Calculated properties

| formula | symmetry | observed | functional | result |
|---|---|---|---|---|
| rhombohedral ZnPrLi₄Sb₃ | R3m | - | r2SCAN+rVV10 | ρ 5.03 g/cm³; energy relative to competing phases 30 meV per atom |
| monoclinic Ti₃ScCl₈ | P2 | - | r2SCAN+U+rVV10 | ρ 2.89 g/cm³; energy relative to competing phases 38 meV per atom |
| RbMnO2 | Pmn21 | - | r2SCAN+U+rVV10 | ρ 4.97 g/cm³; energy relative to competing phases 51 meV per atom |
| monoclinic Ni₂O₂F | C2/m | - | r²SCAN | ρ 5.37 g/cm³; energy relative to competing phases 104 meV per atom; cohesive energy of the solid 4.53 eV per atom; density of states at the Fermi level 0.07 per eV per atom |
| cubic BiK₃ | - | BiK3 (hexagonal, P63/mmc): density = 2.98 g/cm³ (calculated (X-ray) density) | r2SCAN+rVV10 | ρ 3.49 g/cm³; energy relative to competing phases -111 meV per atom; cohesive energy of the solid 1.83 eV per atom |
| rhombohedral BaNi₂As₂O₈ | R-3 | - | r2SCAN+U | ρ 5.26 g/cm³ |
| orthorhombic NbCuK₂Se₄ | Fddd | - | r2SCAN+rVV10 | ρ 4.02 g/cm³; energy relative to competing phases -5 meV per atom; cohesive energy of the solid 4.03 eV per atom |
| rhombohedral Zn₁₄Ir₃U₂ | R-3m | - | GGA-PBE | ρ 10.62 g/cm³; energy relative to competing phases 61 meV per atom; cohesive energy of the solid 2.77 eV per atom; density of states at the Fermi level 0.91 per eV per atom |